DFT results

monoclinic AgCrP<sub>2</sub>S<sub>6</sub> in P2/c, No. 13 by r²SCAN -> theoretical density 3.21 g/cm^3, formation energy with respect to competing phases -28 meV atom⁻¹, cohesive energy of the solid 3.58 eV atom⁻¹
monoclinic TlYZrS<sub>6</sub> in C2/m, No. 12 by r2SCAN+rVV10 -> theoretical density 4.63 g/cm^3, cohesive energy of the solid 4.87 eV atom⁻¹
SrMnCrThO6 in P-1 by r2SCAN+U -> theoretical density 7.24 g/cm^3
CsRbS in P4/nmm by r2SCAN+rVV10 -> theoretical density 3.71 g/cm^3, formation energy with respect to competing phases 33 meV atom⁻¹, cohesive energy of the solid 2.80 eV atom⁻¹
SnW3O9 in Cmcm by r²SCAN -> theoretical density 7.39 g/cm^3, formation energy with respect to competing phases 68 meV atom⁻¹, cohesive energy of the solid 6.14 eV atom⁻¹, D(E<sub>F</sub>) 0.27 per eV per atom
NaNb3O8 in C2/c by PBEsol -> theoretical density 4.88 g/cm^3
monoclinic RaNiMn<sub>2</sub>O<sub>6</sub> in Cm, No. 8 by r2SCAN+U -> theoretical density 5.88 g/cm^3, formation energy with respect to competing phases 0 meV atom⁻¹
tetragonal GeP in P4/mmm, No. 123 by r2SCAN+D4 -> theoretical density 4.85 g/cm^3, formation energy with respect to competing phases 117 meV atom⁻¹, D(E<sub>F</sub>) 0.25 per eV per atom; vs experiment: GeP (tetragonal high-pressure phase (distorted NaCl), quenched, I4mm): density = 4.9 g/cm³ (X-ray density)
orthorhombic LuHTe in Pnma, No. 62 by r2SCAN+rVV10 -> theoretical density 7.63 g/cm^3, formation energy with respect to competing phases 101 meV atom⁻¹, cohesive energy of the solid 4.27 eV atom⁻¹
rock salt BeO by r²SCAN -> theoretical density 3.50 g/cm^3, formation energy with respect to competing phases 504 meV atom⁻¹, cohesive energy of the solid 5.79 eV atom⁻¹; vs experiment: BeO (P63mc): cohesive energy = 6.07 eV per atom (atomization enthalpy at 298 K, from measured heats, thermochemical cycle); BeO (α, P63mc): density = 3.01 g/cm³
tetragonal LiGd<sub>4</sub>Zn in P4/mmm, No. 123 by PBE -> theoretical density 6.95 g/cm^3, formation energy with respect to competing phases 43 meV atom⁻¹, cohesive energy of the solid 2.98 eV atom⁻¹, D(E<sub>F</sub>) 1.12 per eV per atom
CsCr2F7 in Cmcm by r2SCAN+rVV10 -> theoretical density 4.00 g/cm^3, formation energy with respect to competing phases 19 meV atom⁻¹, cohesive energy of the solid 4.60 eV atom⁻¹
orthorhombic RbTl<sub>2</sub>NbO<sub>4</sub> in Imm2, No. 44 by r2SCAN+rVV10 -> theoretical density 6.19 g/cm^3, formation energy with respect to competing phases 54 meV atom⁻¹, cohesive energy of the solid 4.89 eV atom⁻¹
tetragonal GdScGe in I4/mmm, No. 139 by r²SCAN -> theoretical density 6.45 g/cm^3, formation energy with respect to competing phases -47 meV atom⁻¹, cohesive energy of the solid 4.82 eV atom⁻¹, D(E<sub>F</sub>) 0.44 per eV per atom
orthorhombic RbPbSb in Imm2, No. 44 by r2SCAN+rVV10 -> theoretical density 6.11 g/cm^3, formation energy with respect to competing phases 21 meV atom⁻¹, cohesive energy of the solid 2.64 eV atom⁻¹
orthorhombic CrSbSe<sub>3</sub> in Pnma, No. 62 by PBE -> theoretical density 5.61 g/cm^3, formation energy with respect to competing phases -10 meV atom⁻¹, cohesive energy of the solid 3.34 eV atom⁻¹
trigonal AgMnTiI<sub>6</sub> in P312, No. 149 by r2SCAN+U+rVV10 -> theoretical density 5.25 g/cm^3, formation energy with respect to competing phases 11 meV atom⁻¹
rhombohedral CaZrF<sub>6</sub> in R-3, No. 148 by r2SCAN+rVV10 -> theoretical density 3.20 g/cm^3, formation energy with respect to competing phases 72 meV atom⁻¹, cohesive energy of the solid 5.81 eV atom⁻¹
monoclinic P<sub>4</sub>O<sub>6</sub>S<sub>2</sub> in C2/c, No. 15 by r2SCAN+D4 -> theoretical density 2.30 g/cm^3
rhombohedral Eu<sub>2</sub>IrH<sub>6</sub>Cl in R-3m, No. 166 by PBE -> theoretical density 6.23 g/cm^3, formation energy with respect to competing phases 29 meV atom⁻¹, cohesive energy of the solid 3.43 eV atom⁻¹
trigonal Ni<sub>8</sub>Te<sub>3</sub> in P-3m1, No. 164 by r2SCAN+rVV10 -> theoretical density 8.57 g/cm^3, cohesive energy of the solid 4.26 eV atom⁻¹, D(E<sub>F</sub>) 0.691 per eV per atom
trigonal CsRbBr in P3m1, No. 156 by r2SCAN+rVV10 -> theoretical density 2.65 g/cm^3, cohesive energy of the solid 2.31 eV atom⁻¹, D(E<sub>F</sub>) 0.343 per eV per atom
layered LiVO<sub>2</sub> in R-3m, No. 166 by r2SCAN+U -> theoretical density 4.17 g/cm^3, formation energy with respect to competing phases -46 meV atom⁻¹; vs experiment: density = 4.4 g/cm³
rhombohedral KAgPbF<sub>6</sub> in R3, No. 146 by r²SCAN -> theoretical density 4.64 g/cm^3, formation energy with respect to competing phases 36 meV atom⁻¹, cohesive energy of the solid 3.46 eV atom⁻¹